Computed values

Calculations on Fm-3m Cu(111) on Fd-3m Ge(111), fit 2 with r2SCAN+rVV10 (remark: this method failed a lab check: work of separation) yield a separation work of 2.44 J m⁻².

With r2SCAN+rVV10, we obtain for IrP3(100) [Im-3] covered by Ag(100) [Fm-3m] a smallest cross-interface atomic separation of 2.49 Å and an interfacial dipole energy of -0.841 eV.

With r2SCAN, we obtain for LuAl (Pm-3m) a compression modulus of 73 GPa.

With r2SCAN+rVV10, we obtain for GaN(110) [F-43m] covered by BeSe(110) [F-43m] a separation work of 0.830 J m⁻², a smallest cross-interface atomic separation of 1.59 Å and an interfacial dipole energy of 0.202 eV.

With r2SCAN+rVV10 with HSE06 band edges, we obtain for Pm-3m CsBr(110) on Pnma SnSe(100) a valence band offset ΔEv (positive if lower in the substrate) of -2.02 eV and a conduction band offset ΔEc (positive if lower in the substrate) of 2.56 eV.

With r2SCAN with HSE06 band edges, we obtain for the TiAl/ZnSe(001) interface (remark: this method failed a lab check: a barrier's change between two contacts on one III–V crystal; this method failed a lab check: a barrier's change between two nitrides or other such compounds on Si or Ge) an Ec − EF at the interface of 1.09 eV and an EF − Ev at the interface of 1.20 eV.

With r2SCAN, we obtain for ZrH3 (Pm-3n) a magnetic moment of 0.00 Bohr magnetons per atom.

With r2SCAN+rVV10, we obtain for SnO2(110) [P42/mnm] covered by Pd2B(110) [Pnnm], coincidence cell 2 a smallest cross-interface atomic separation of 2.20 Å and an interfacial dipole energy of -1.91 eV.

With r2SCAN+rVV10, we obtain for V2O5(001) [P21/m] covered by HfO2(111) [Fm-3m] a separation work of 0.498 J m⁻², a smallest cross-interface atomic separation of 2.29 Å and an interfacial dipole energy of -0.108 eV.

Calculations on Fm-3m Mg2Si(111) on I4/mmm Ca4P2O(101) with r2SCAN+rVV10 with HSE06 band edges yield a valence band offset ΔEv (positive if lower in the substrate) of 0.773 eV and a conduction band offset ΔEc (positive if lower in the substrate) of -0.725 eV.

Calculations on YRh6Ge4 (P-6m2) with r2SCAN yield a lattice mismatch strain on 4H-SiC(0001) (best symmetry-preserving match) of 13.9 %, a MCIA on 4H-SiC(0001) (mismatch ≤ 2%) of 66 Å², a lattice mismatch strain on 4H-SiC(0001) (best simple match that preserves symmetry) of 13.9 % and an epitaxial strain on 4H-SiC(0001) at the optimal simple lattice match of 13.9 %.

With r2SCAN+rVV10 with HSE06 band edges, we obtain for the KYS2(0001) [R-3m]/RbLuS2(0001) [R-3m] heterojunction, coincidence cell 3 a valence band offset ΔEv (positive if lower in the substrate) of -0.128 eV and a conduction band offset ΔEc (positive if lower in the substrate) of -0.109 eV.

With r2SCAN+rVV10, we obtain for P4/mcc TaTe4(100) on Fm-3m TmN(100) a smallest cross-interface atomic separation of 3.10 Å and an interfacial dipole energy of 1.16 eV.

Calculations on P63/m Ca5P3O12F(11-20) on P21/c HfO2(10-1) with r2SCAN+rVV10 yield a separation work of 1.51 J m⁻², a smallest cross-interface atomic separation of 2.12 Å and an interfacial dipole energy of -1.14 eV.

With r2SCAN+rVV10, we obtain for LaAlO3(10-14) [R-3c] covered by GaP(110) [F-43m] a separation work of 1.58 J m⁻², a smallest cross-interface atomic separation of 1.95 Å and an interfacial dipole energy of 1.70 eV.

With r2SCAN+rVV10, we obtain for HfO2(001) [P42/nmc] covered by SrO(100) [Fm-3m], coincidence cell 2 a separation work of 0.906 J m⁻², a smallest cross-interface atomic separation of 1.97 Å and an interfacial dipole energy of -1.82 eV.